DFT results

Sn3GePb10 [R3m]
functional: SCAN+rVV10
density of states N(E) averaged over approximately E<sub>F</sub> ± 0.4 eV: 0.228 states/eV per atom

triclinic C<sub>12</sub>H<sub>12</sub>Br<sub>12</sub> [#2]
functional: HSE06
remark: doubtful
directionally averaged hole effective mass (harmonic mean): 2.851 m_e

tetragonal Fe<sub>7</sub>Pd<sub>9</sub> [#139]
functional: SevenNet-0 (machine-learned potential)
remark: not the ground state; doubtful: it relaxed to a cell whose proportions differ from the given one's by over 8%
V/N: 14.1 Å³ per atom

monoclinic C<sub>18</sub>H<sub>8</sub>N<sub>4</sub>O<sub>2</sub> [#12]
functional: HSE06+D3
remark: doubtful
directionally averaged hole effective mass (harmonic mean): 1.841 m_e

TiMoTaC3 [C2/c]
functional: r2SCAN
formation energy from the elements: -0.62 eV per atom

tetragonal La<sub>3</sub>Si<sub>2</sub>C<sub>2</sub> [#139]
functional: SevenNet-l3i5 (machine-learned potential)
compression modulus: 70 GPa

monoclinic LiAg<sub>2</sub>TaSe<sub>4</sub> [#5]
functional: r2SCAN
density: 5.510 g/cm³
nearest-neighbor distance averaged over all atoms: 2.483 Å
unit cell dimension a: 11.65 Å
unit-cell parameter b: 12.12 Å
unit-cell parameter c: 7.986 Å
β angle of the conventional unit cell: 129.8 °

trigonal MgBeHg<sub>4</sub>Se<sub>6</sub> [#156]
functional: SevenNet-0 (machine-learned potential)
V/N: 27.8 Å³ per atom